{"compound": "reaction Ti(CH3)2(Cp)* → Ti(CH3)2* + (Cp)* on Si-terminated C49-TiSi2(021) (axes a < c < b)", "method": "optB88-vdW//rev-vdW-DF2", "remark": "the same calculation in rev-vdW-DF2 missed its lab check", "activation barrier from the adsorbed reactant [eV]": 1.63}
{"compound": "gaseous InCl2(NSi2H6)", "system": "name: dichloro(disilylamido)indium", "method": "ωB97X-D3(BJ)", "zero-point energy [eV]": 1.621}
{"compound": "electron-induced dipolar dissociation of gaseous COF₂ into F⁻ and FCO⁺", "method": "r2SCAN-D4//ωB97X-D3(BJ)", "remark": "not checked against measurements", "thermochemical threshold energy at 0 K [eV]": 11.36}
{"compound": "SiF₃⁺ + GeH₃ + 2e⁻ channel in electron ionization of gas-phase Si(GeH₃)F₃", "method": "CCSD(T)//ωB97X-D3(BJ)", "remark": "not checked against measurements", "thermochemical threshold energy at 0 K [eV]": 12.50}